Simulation summary

## PtPd2Ga (Fmmm)
PBEsol results
D(E) averaged from about 0.4 eV below to about 0.4 eV above E_F: 0.592 states/eV per atom
Voigt–Reuss–Hill shear modulus: 51.03 GPa
VRH Young's modulus: 141.2 GPa
max. Γ phonon freq. (computed cell): 251.8 cm^-1
ν (Hill average): 0.383
longitudinal wave velocity of the polycrystalline aggregate: 4.446 km s⁻¹